[r2SCAN+rVV10] sp²-hybridized amorphous BN, one Cl2 molecule, at one cell's lowest site, centred 2.63 Å from the nearest atom of the undisturbed glass, closest contact Cl to N 2.25 Å, at rest (remark: the glass is a bond-switching model; for the intact gas, which may also react with the glass): sum of the net Bader charges of the molecule's atoms = -0.24 e, bond length of the molecule = 2.088 Å, maximum displacement magnitude among the glass matrix atoms = 0.30 Å, distortion energy of the glass matrix = 0.34 eV
[DFT (PBEsol)] substitutional P on Si sites at the (113) twin boundary of C54-TiSi2, one solute atom per 0.72 nm², with a the shortest axis and c the longest (remark: not checked against measurements; the fracture surfaces are metastable): Rice-Wang change in work of separation per solute atom, solute at its most stable site on either fracture surface (negative if embrittling) = -0.54 eV
[optB88-vdW//rev-vdW-DF2] MoO2I2_ads on molybdenum (110) (remark: the same calculation in rev-vdW-DF2 missed its lab check on binding energies): ΔG of adsorption at 200 °C and a pressure of 10 Pa, harmonic adsorbate model = -4.66 eV, ΔG of adsorption at 300 °C and a pressure of 10 Pa, harmonic adsorbate model = -4.36 eV, ΔG of adsorption at 400 °C and a pressure of 10 Pa, harmonic adsorbate model = -4.06 eV
[r2SCAN meta-GGA] ZnTe (F-43m), 30° Shockley partial, Burgers vector 1/6⟨112⟩, line along ⟨110⟩, glide plane (111), lowest core structure found, dipole array with cores 21 Å apart (remark: not checked against measurements): average dislocation core energy of the Te-core and Zn-core dislocations, core cutoff radius b = 0.120 eV/Å, average line energy of the Te- and Zn-terminated dislocation cores, sum of core, elastic strain and fault terms = 0.282 eV/Å, Kb²/4π = 0.082 eV/Å, ΔV/L, averaged over the Te and Zn cores = 1.8 Å³/Å
[harmonic transition-state theory on r2SCAN+rVV10//rev-vdW-DF2] the reaction CH2NH2* → CHNH2* + H* on Ni-terminated δ-Ni2Si(100) (axes b < a < c) (remark: the same calculation in rev-vdW-DF2 missed its lab check on barriers): log10(kf/s⁻¹) at 200 °C = 6.1, log10(kf/s⁻¹) at 300 °C = 7.3, log10(kf/s⁻¹) at 400 °C = 8.2, common logarithm of the rate constant of the back reaction in s⁻¹ per site, at 300 °C and unit coverages = 9.2
[r2SCAN meta-GGA] a-InGaZnO4 model prepared by cooling at 3 K/ps, Ga atom (bonded to 4 O at 1.83 to 1.89 Å), defect-free, quenched sample 2 (remark: such values missed their lab check; a learned potential made the glass): quadrupole interaction constant C_Q of the ⁷¹Ga nucleus = -6.1 MHz, asymmetry ηQ of the quadrupole coupling tensor = 0.55
[ωB97M-V//r2SCAN+rVV10] SnF4(001) facet, reaction SnI* + 3 F* → Sn vacancy + SnF3I(g) at a top Sn atom (originally bonded to 6 F), 1.65 nm² cell (remark: not checked against measurements): energy cost of releasing the etch product from the surface into the gas phase = 4.25 eV
[r2SCAN meta-GGA] iridium (Fm-3m), unsupported 1.16-nm-thick nanosheet with (100) faces, made, 6 atomic layers, with 6.7 N atoms/nm² adsorbed in an ordered layer on the top face, 300 K, current along [001] (remark: not checked against measurements; the adsorbed layer is unstable against desorbing as molecules): ballistic Landauer conductance per unit width at μ − EF = -0.2 eV = 19.3 G₀/nm, ballistic Landauer conductance per unit width at μ − EF = -0.1 eV = 18.4 G₀/nm, ballistic Landauer conductance per unit width at μ − EF = +0.1 eV = 20.8 G₀/nm, ballistic Landauer conductance per unit width at μ − EF = +0.2 eV = 20.8 G₀/nm
[PBE0-D3(BJ)] gas-phase reaction GaCl2(OAc) → GaCl2 + OAc: shortest Ga-O separation between the reactant's central atom and its leaving ligand = 1.968 Å, longest gallium-oxygen distance to the departing ligand in the reactant = 1.972 Å, sum of Wiberg-Mayer bond orders to the leaving ligand = 0.84, QTAIM charge of the leaving ligand in the reactant = -0.62 e, non-ZPE-corrected dissociation energy to fragments in their unrelaxed geometries = 443 kJ/mol
[ωB97M-V//ωB97X-D3(BJ)] loss of CO from gas-phase RuI(CO)⁺ to form RuI⁺ (remark: not checked against measurements): 0 K dissociation energy = 1.45 eV
[LAK on r2SCAN geometries] amorphous phase of In-Ga-Zn-O with 3:1:2 cation stoichiometry, O atom (bonded to 3 In and 1 Zn at 1.94 to 2.27 Å), defect-free, quenched sample 2 (remark: such values missed their lab check; a learned potential made the glass): nuclear quadrupole coupling constant C_Q of ¹⁷O = -3.02 MHz
[CCSD(T)//PBE0-D3(BJ)] the gas-phase reaction TaH(OMe)4 → Ta(OMe)3 + MeOH (remark: not checked against measurements; the saddle lies below the separated products): ΔH‡ (298 K), one step = 226.8 kJ/mol
[DFT (PBEsol)] cubic (B1) GaN with 4.17% cation-site Zn and 4.17% anion-site O substitution, stress-free, one quasi-random Ga46Zn2N46O2 cell (remark: not checked against measurements): a = 4.224 Å
[rev-vdW-DF2] CHCCCHCC_ads on ruthenium (10-11) (remark: this method missed its lab check): formation energy (reference species: CH4(g), H2(g)) = 5.80 eV
[r2SCAN+rVV10] β-Si3N4(0001) with NH2 and NH coverages of 6.0 and 6.0 nm⁻², band of the bend of NH bonded to Hf and Si (one mode per cell) at the reacting site after the step N-H* + Hf(MeCp)2Me(OMe) → N-Hf(MeCp)2(OMe)* + CH4, 1.5 nm² cell (remark: not checked against measurements; the product may have lower forms): IR band intensity per simulation cell (electric field along the surface normal) = 79 km/mol
[scalar-relativistic r2SCAN] an isolated pair of neutral H and S atoms, lowest electronic state found: HOMO eigenvalue at an interatomic distance of 0.6 Å = -6.82 eV, HOMO eigenvalue at an interatomic distance of 0.7 Å = -6.72 eV, HOMO eigenvalue at an interatomic distance of 0.8 Å = -6.66 eV, HOMO eigenvalue at an interatomic distance of 0.9 Å = -6.61 eV, HOMO eigenvalue at an interatomic distance of 1 Å = -6.57 eV, HOMO eigenvalue at an interatomic distance of 1.1 Å = -6.53 eV
[r2SCAN-D4//ωB97X-D3(BJ)] the gas-phase dissociation SiEtCl2 → SiCl2 + C2H5 (remark: not checked against measurements): BDE(0 K) = 1.96 eV
[DD-PBE0] an interstitial N2 molecule in amorphous In-Zn oxide (In:Zn = 1:5), at a site beside a void where it rests at charge 0 as an N2 molecule, with N bonded to Zn at 2.33 Å, Zn at 2.47 Å, and N bonded to Zn at 2.40 Å, Zn at 2.45 Å, Fermi level at the conduction band minimum, against N2 gas (remark: a learned potential made the glass; not checked against measurements; without dispersion; one site in one model): defect formation energy E^f[X^q] for q = 0 = 2.57 eV
[HSE06 hybrid DFT] SiO2 on Si(110), model 2, Si dangling bond (backed by three Si, a centre of the Pb family) near the interface, 1.2 Å into the Si from interface 1 (remark: one site in one model; this method failed its lab check): vertical transition level relative to the Si valence band maximum, q = +1 → 0 = 0.33 eV, relaxation energy after the vertical transition from charge +1 to 0 = 0.24 eV, vertical transition level relative to the Si valence band maximum, q = 0 → +1 = -0.11 eV, relaxation energy after the vertical transition from charge 0 to +1 = 0.20 eV, ΔQ (+1/0) = 2.1 amu^½ Å
[r2SCAN meta-GGA] H interstitial near the interface between HfO2/SiO2 and Si0.75Ge0.25(001) strained to Si, 0.4 Å into the Si0.75Ge0.25 from interface 4, the lower (001) face of Si0.75Ge0.25 against SiO2, bonded to 2 Si at charge +1, bonded to 1 Si at charge -1 (remark: one site in one model; shallow levels aren't counted; its depth differs with its charge): stable charge state q for EF anywhere in the Si0.75Ge0.25 band gap = -1 e
[ωB97X-D3(BJ)] transition state for the oxidative addition reaction PtCl2(CO)2 + SiH4 → PtH(SiH3)Cl2(CO)2 in the gas phase, singlet path: distance between the Si and H atoms of the bond being broken = 1.61 Å, Mayer bond order of the scissile silicon–hydrogen bond = 0.67, Pt···Si separation in the nascent bond = 2.65 Å, Mayer bond order between the bond-forming Pt and Si atoms = 0.32, Pt···H separation in the nascent bond = 1.78 Å, Mayer bond order between the bond-forming Pt and H atoms = 0.25
[PBE0-D3(BJ)//ωB97X-D3(BJ)] protonolysis reaction MoO2Br2(g) + H2O2(g) → MoO2(OOH)Br(g) + HBr(g) (remark: the same calculation in ωB97M-V missed its lab check on transition metals' reaction enthalpies): ΔH of reaction at 298 K = 23.5 kJ/mol
[HSE06-D3(BJ)//r2SCAN+rVV10] amorphous SiO2 with a surface Si-CH3 density of 4.1 nm⁻², etch step (*O)3Si(CH3) + HF(g) + HF(g) → (*O)2SiF(CH3) + *OH + HF(g) (HF breaking the Si-O back bond, with a second HF as the proton's relay), at the Si that starts bonded to O at 1.62, O at 1.64, O at 1.67 and C at 1.85 Å, whose 1.62 Å bond breaks, 1.45 nm² cell (remark: r2SCAN+rVV10 missed its lab check on barriers; may include the release of crowding strain; one patch of a glass that a learned potential made; one site of one small amorphous model): E(TS) − E(adsorbed reactants) = 0.89 eV, E(TS) − E(separated reactants) = 0.05 eV, reverse barrier from the adsorbed products = 0.47 eV
[DD-PBE0 on HSE06 geometries] sapphire (aluminium oxide), H_i-O_i associate, charge 0, spin 1/2, about C1 symmetry, nucleus: O with 4 Al at 1.84 to 2.00 Å, 2.18 Å from the atom with the most spin (remark: this charge is never the stable one): isotropic ¹⁷O hyperfine constant A_iso = -28.2 MHz, anisotropic part b of the ¹⁷O hyperfine interaction (A∥ = a_iso + 2b) = -7.94 MHz, electric quadrupole interaction constant eQV_zz/h of O-17 = 2.01 MHz, Voronoi spin population of the atom = 0.042 electrons